Calculated properties

| Compound | Method | Remark | dTS(Cu-I), breaking bond [angstrom] | d(I–Al) at the transition state for the incipient bond [angstrom] | Imaginary frequency of the transition state (magnitude, rigid slab) [cm^-1] | q_Bader(ads) at the TS [e] | ZPE correction to the forward barrier [eV] |
|---|---|---|---|---|---|---|---|
| reaction CuI* + Al* → AlI* + Cu* on Al-terminated θ-CuAl2(001) | rev-vdW-DF2 | the saddle is only one stage's, and another may be higher; DFT didn't follow the whole path | 2.50 | 3.18 | 19 | -1.05 | 0.00 |